First-principles data

With ωB97X-D3(BJ), we obtain for gaseous TaOI2⁺ (singlet, cation of: diiodooxotantalum) a Ta-O internuclear distance of 1.675 Å, a distance from central Ta to ligand I of 2.539 Å, a ∠I–Ta–I of 109 degrees and an I–Ta–O interatomic angle of 106 degrees.

Calculations on interstitial O paired with Ta substituting for Al in Al (Fm-3m) (supercell, N$_{sites}$ = 108) with r2SCAN yield a Ta–O interatomic distance (most energetically favourable geometry identified) of 4.31 Å.

With B3LYP-D4/C-PCM, we obtain for the first intermediate in the aqueous cleavage of the Ta-O bond of TaO(OH)2-OTaO(OH)2 (a cluster model of Ta2O5) by H2SO4 (3 further explicit waters, etchant at 1 mol/L, its parts already together, a path on which the metal first binds the new group; at this point: with the bond whole and a new group other than water on the metal) an internuclear distance of the scissile Ta–O bond to the leaving group of 1.934 Å.

Calculations on the third transition state in the aqueous cleavage of the Ta-O bond of TaO(OH)2-OTaO(OH)2 (a cluster model of Ta2O5) by two HF (3 further explicit waters, etchant at 1 mol/L, its parts already together, a path on which the metal first binds the new group; at this point: 2 H transfers) with B3LYP-D4/C-PCM yield an internuclear distance of the scissile Ta–O bond to the leaving group of 2.001 Å and a magnitude of the imaginary wavenumber of 123 cm-1.

Calculations on the gas-phase proton-transfer reaction TaCl$_{5}$ + HCOOH → Ta(HCOO)Cl$_{4}$ + HCl with ωB97X-D3(BJ) yield a r_Ta–O (new bond in product 1) of 2.17 Å, a MBO of the newly formed Ta–O bond in product 1 of 1.14, a Hirshfeld atomic charge of tantalum in product 1 of 0.64 e, a distance between the newly bonded H and Cl atoms in the second product of 1.28 Å and a Mayer bond order of the second product's new hydrogen–chlorine bond of 0.99.

Calculations on the fifth transition state in the aqueous cleavage of the Ta-O bond of TaO(OH)2-OTaO(OH)2 (a cluster model of Ta2O5) by two HF (3 further explicit waters, etchant at 1 mol/L, its parts already together, a path on which the metal first binds the new group; at this point: 2 H transfers) with B3LYP-D4/C-PCM yield an internuclear distance of the scissile Ta–O bond to the leaving group of 2.244 Å and a magnitude of the imaginary wavenumber of 483 cm-1.

Calculations on the first intermediate in the aqueous cleavage of the Ta-O bond of TaO(OH)2-OTaO(OH)2 (a cluster model of Ta2O5) by HF with H3O⁺ (3 further explicit waters, etchant at 1 mol/L, its parts already together, a path on which the metal first binds the new group; at this point: with the bond whole and a new group other than water on the metal) with B3LYP-D4/C-PCM yield an internuclear distance of the scissile Ta–O bond to the leaving group of 1.946 Å, an interatomic distance between Ta and F in the new bond of 1.957 Å and a ∠(new ligand–central atom–leaving group) of 91 degrees.

With ωB97X-D3(BJ), we obtain for the protonolysis reaction TaF$_{5}$ + CH$_{3}$CH(CH$_{3}$)OH → Ta(CH$_{3}$CH(CH$_{3}$)O)F$_{4}$ + HF in the gas phase a r_Ta–O (new bond in product 1) of 1.83 Å, a MBO of the newly formed Ta–O bond in product 1 of 1.23, a Hirshfeld atomic charge of tantalum in product 1 of 0.96 e, a distance between the newly bonded H and F atoms in the second product of 0.93 Å and a Mayer bond order of the second product's new hydrogen–fluorine bond of 0.97.

With ωB97X-D3(BJ), we obtain for gaseous Ta(OEt)3 (name: triethoxotantalum) a distance from central Ta to ligand O of 1.854 Å and a ∠O–Ta–O of 120 degrees.

Calculations on gaseous TaO2⁻ (singlet, anion of: tantalum dioxide) with ωB97X-D3(BJ) yield a distance from central Ta to ligand O of 1.748 Å and a ∠O–Ta–O of 110 degrees.

With ωB97X-D3(BJ), we obtain for gaseous TaOI2⁻ (triplet, anion of: diiodooxotantalum) (remark: a ground state's spin is unsure) a Ta-O internuclear distance of 1.728 Å, a distance from central Ta to ligand I of 2.729 Å, a ∠I–Ta–I of 126 degrees and an I–Ta–O interatomic angle of 117 degrees.

With ωB97X-D3(BJ), we obtain for the gas-phase proton-transfer reaction TaBr$_{5}$ + CH$_{3}$OH → Ta(CH$_{3}$O)Br$_{4}$ + HBr a r_Ta–O (new bond in product 1) of 1.84 Å, a MBO of the newly formed Ta–O bond in product 1 of 1.27, a Hirshfeld atomic charge of tantalum in product 1 of 0.56 e, a distance between the newly bonded H and Br atoms in the second product of 1.42 Å and a Mayer bond order of the second product's new hydrogen–bromine bond of 0.99.

With ωB97X-D3(BJ), we obtain for gaseous Ta(OH)4 (name: tetrahydroxotantalum) a distance from central Ta to ligand O of 1.916 Å, an O-Ta-O bond angle (min.) of 94 degrees and a widest O–Ta–O angle of 140 degrees.

Calculations on the third intermediate in the aqueous cleavage of the Ta-O bond of TaO(OH)2-OTaO(OH)2 (a cluster model of Ta2O5) by H2SO4 (3 further explicit waters, etchant at 1 mol/L, its parts already together, a path on which the metal first binds the new group; at this point: with the bond whole and a new group other than water on the metal) with B3LYP-D4/C-PCM yield an internuclear distance of the scissile Ta–O bond to the leaving group of 2.450 Å.

With ωB97X-D3(BJ), we obtain for Ta(CH$_{3}$O)$_{5}$ + BH$_{3}$ → TaH(CH$_{3}$O)$_{4}$ + BH$_{2}$OCH$_{3}$ (gas-phase ligand exchange) a Ta–O bond distance (reacting bond, first reactant) of 1.92 Å, a Ta-O Mayer BO (reacting bond, reactant 1) of 1.05, a Hirshfeld atomic charge on tantalum in reactant 1 of 0.87 e, a bond distance d(B–H) (reactant 2, reacting bond) of 1.20 Å, a Mayer bond index for the B-H bond that reacts in the second reactant of 0.98 and a net atomic charge of B in the second reactant from Hirshfeld analysis of 0.18 e.

Calculations on gaseous Ta(OEt)2⁺ (singlet, cation of: diethoxotantalum) with ωB97X-D3(BJ) (remark: a ground state's spin is unsure) yield a distance from central Ta to ligand O of 1.799 Å and a ∠O–Ta–O of 124 degrees.

With B3LYP-D4/C-PCM, we obtain for the first intermediate on the reaction path for Ta–O cleavage by HF$_{2}$⁻(aq) in Ta$_{2}$O$_{5}$ modeled as the TaO(OH)$_{2}$-OTaO(OH)$_{2}$ cluster (3 further explicit waters, etchant at 1 mol/L, a path on which the metal first binds the new group; at this point: with the bond whole and a new group other than water on the metal) an internuclear distance of the scissile Ta–O bond to the leaving group of 1.874 Å, an interatomic distance between Ta and F in the new bond of 1.992 Å and a ∠(new ligand–central atom–leaving group) of 168 degrees.